{"compound": "nitrogen substituting for oxygen in amorphous InGaZnO4 generated with a cooling rate of 3 K/ps", "method": "DD-PBE0", "remark": "a learned potential made the glass; not checked against measurements, and a related check on crystals missed; a single hole may be bound too weakly", "standard deviation of the (+1/0) charge transition level over sites [eV]": 0.30, "standard deviation of the (0/-1) charge transition level over sites [eV]": 0.34, "standard deviation across defect sites of the +1/0 thermodynamic transition level measured from the valence band edge [eV]": 0.27, "standard deviation across defect sites of the 0/-1 thermodynamic transition level measured from the valence band edge [eV]": 0.36}